DFT results

| formula | space group | theory | result |
|---|---|---|---|
| Tl3BeCl5 | I4/mcm | HSE06 | calculated E$_{gap}$ 4.5 eV |
| Cs$_3$OSb | P-4m2 | r2SCAN | calculated E$_{gap}$ 0.6 eV |
| Ba$_2$N$_2$O$_2$W | P2$_1$/c | r2SCAN | G 30 GPa; Young's modulus E 79 GPa |
| KNTeZr | P4/nmm | r2SCAN | crystallographic density D$_x$ 4.26 g/cc; crystal binding energy relative to isolated atoms 4.74 eV per atom; density of states at the Fermi energy 0.037 per eV per atom |
| Co$_8$Fe$_7$Te$_2$ | P4mm | r2SCAN | crystallographic density D$_x$ 8.02 g/cc; E$_{hull}$ (compound itself excluded from the hull) 87 meV per atom; crystal binding energy relative to isolated atoms 4.54 eV per atom; density of states at the Fermi energy 0.39 per eV per atom |
| WC-type AsTa | - | r2SCAN | bulk modulus K 185 GPa |
| Bi$_{12}$In$_{19}$IrO$_{48}$ | R-3 | HSEsol | magnetic moment per atom 0.0 μB per atom |
| AgSi$_3$Y$_2$ (20-21) surface | P6/mmm | r2SCAN | E$_{surf}$ 1.1 J/m2 |